DFT results

crystal; case; functional; remark; gallium-71 quadrupolar coupling C_Q [MHz]
a-InGaZnO4 cooled at a rate of 270 × 10¹² K/s; "Ga atom (bonded to 5 O; to 4 O without the defect; 3.33 Å from the defect) at an O vacancy (charge +2; the missing O was bonded to 1 Ga and 2 Zn; nearest metals Zn at 2.2 Å, Zn at 2.4 Å, Ga at 2.5 Å, Ga at 2.7 Å and Ga at 2.7 Å)"; HSE06 on r2SCAN geometries; "such values missed their lab check; a learned potential made the glass; includes a lasting rearrangement of the glass"; 28.7